First-principles data

1. ordered In0.2Ga0.8As0.8Sb0.2 in Cm, #8, (010) surface plane, 8.2 Å slab: r2SCAN ionization potential 5.08 eV
2. ordered Hf0.2Zr0.8N in I4/mmm, #139, titanium on the zirconium site (TiZr) (site 1 of 2), 12.5% Ti doping: r2SCAN lattice constant a 3.212 Å, lattice constant c 22.77 Å, mean distance from the doped site to its 6 nearest neighbours 2.259 Å, change in volume per atom -1.746 %
3. Ag6La2Ca in P6/mmm, #191, neutral silver self-interstitial (Ag_i), 27-atom simulation cell, with respect to the elemental phases: HSE06 (remark: doubtful: it includes the strain energy of another functional's geometry) formation energy 0.29 eV
4. Rh2MgSi in Fm-3m, #225, neutral vacancy on the magnesium sublattice (VMg), 32-atom simulation cell, with respect to the elemental phases: PET-MAD-S 1.6 (machine-learned potential) formation energy 0.99 eV
5. 6R-tantalum(IV) selenide, rhenium on the tantalum site (ReTa) (site 2 of 2), 1 out of 8: r2SCAN-L (remark: doubtful: it includes the strain energy of another functional's geometry) substitution energy 1.03 eV
6. Ca2ZnNAs in P21/m, (010) surface, 5.7 Å film: HSE06 ionization potential 4.21 eV
7. Pt5Rh2Mo2 in C2/m, #12: r2SCAN+SOC (remark: doubtful: it includes the strain energy of another functional's geometry) formation energy -0.26 eV per atom
8. Ga2Co2Ir2FeHf in P-4m2, #115, neutral vacancy on the hafnium sublattice (VHf), 32 atoms/cell: PBEsol+DMFT largest lasting moment of a d shell in the paramagnet 2.545 μB, largest instantaneous moment of a d shell 2.766 μB
9. ZnMg5 in R32, #155, (10-10) surface plane, 9.2 Å slab: MS1 work function 3.63 eV
10. TlNiGaF6 in P312, (11-20) surface, 5.2 Å film: HSE06 theoretical band gap 5.40 eV
11. CuPdHf in I4mm, #107, (110) surface plane, 11.9 Å slab: BEEF-vdW (remark: doubtful: it includes the strain energy of another functional's geometry) surface energy 1.63 J/m²
12. ZnAu2Y3 in P4/mmm, #123, (110) surface plane, 5.0 Å slab: PET-OMAD-S (machine-learned potential) surface energy 0.97 J/m²
13. ordered PtS0.8Se1.2 in P-3m1, #164, neutral vacancy on the selenium sublattice (VSe) (site 3 of 3), 60-atom simulation cell, with respect to the elemental phases: rev-vdW-DF2 (remark: doubtful: it includes the strain energy of another functional's geometry) formation energy 1.81 eV
14. BiAt in C2/m, #12, tellurium on the bismuth site (TeBi) (5-fold site), 1 out of 12: MS0 (remark: doubtful: it includes the strain energy of another functional's geometry) substitution energy 0.95 eV
15. Nb2Ta in Cmmm, #65: PBEsol (remark: without LO-TO splitting) highest zone-center phonon frequency 209 cm⁻¹
16. Zn5PtLa6 in Cmmm, #65: SevenNet-0 (machine-learned potential) shear modulus (Hill average) 12.13 GPa, Young's modulus (Hill average) 33.95 GPa, Poisson's ratio (Hill average) 0.399, longitudinal speed of sound in a polycrystal 3.181 km/s, transverse speed of sound in a polycrystal 1.303 km/s, elastic Debye temperature 147.8 K
17. Lu6WO12 in R-3: DD-PBE0 theoretical widest gap near the Fermi level 4.633 eV, theoretical gap between filled and empty levels 4.633 eV
18. ordered AlP0.2As0.2Sb0.6 in R3m, #160, (11-20) surface plane, 8.4 Å slab: HSE06 surface energy 0.60 J/m²
19. AuPS2 in Pm, #6, free-standing 2D crystal, 3-layer slab: rev-vdW-DF2 (remark: doubtful) electron affinity 4.33 eV
20. glaserite-type Rb1.5Na0.5RuO4, fluorine on the oxygen site (FO) (2-fold site), 1 out of 24: PBEsol net spin moment of the cell 11 μB, largest spin moment on one atom 0.843 μB
21. LaCa3Sr2Te6 in C2/m, #12, neutral vacancy on the tellurium sublattice (VTe) (next to 3 Ca and 3 Sr), 36-atom simulation cell, with respect to the elemental phases: HSE06 (remark: doubtful: it includes the strain energy of another functional's geometry) formation energy 4.40 eV
22. PbCaBa in P4/nmm, #129, (001) surface plane, 8.4 Å slab: HSE06 ionization potential 2.22 eV
23. SnPb2STe2 in P3m1, #156, selenium on the tellurium site (SeTe) (next to 6 Pb), 1 out of 8: r2SCAN (remark: doubtful: the cells may differ in a second way, such as a distortion that only some of them made, so their differences needn't come from the stated change) lattice constant c 10.89 Å, change in volume per atom -1.755 %
24. RbLi2InCl6 in R-3, (11-20) surface, 9.6 Å film: vdW-DF-C09 ionization potential 7.21 eV
25. VTe2H in R3m, #160, titanium on the vanadium site (Ti_V), 1 out of 13: PET-OMAD-S+D3(BJ) (machine-learned potential) substitution energy -1.24 eV
26. Mo2Ta5 in C2/m, #12: optB88-vdW (remark: doubtful: it includes the strain energy of another functional's geometry) formation energy -0.13 eV per atom
27. NiSrGe2 in R-3m, #166, (11-20) surface plane, 4.0 Å slab: r2SCAN surface energy 0.94 J/m²
28. RbCsHOCl in Cm, #8, (010) surface plane, 12.9 Å slab: PBEsol+D3(BJ) (remark: doubtful: it includes the strain energy of another functional's geometry) surface energy 0.44 J/m²
29. beta-tricalcium dinitride, (10-10) surface plane, 3.5 Å slab: LDA (remark: doubtful: it includes the strain energy of another functional's geometry) surface energy 0.98 J/m²
30. MnMgRb2F6 in P4/mmm, #123: RS-DDH (remark: not the ground state) net magnetic moment 0.50 μB per atom
31. Pd2UGe2 in I4/mmm, #139, (100) surface plane, 8.2 Å slab: PBEsol (remark: not the ground state) density of states within about 0.2 eV of the Fermi level 1.845 states/eV per atom, spin polarisation near the Fermi level 60.01 %
32. AgNi4La2P3 in P-4m2, #115, neutral silver-on-nickel antisite (AgNi) (site 3 of 3), 30-atom simulation cell, with respect to the elemental phases: PBEsol formation energy 1.18 eV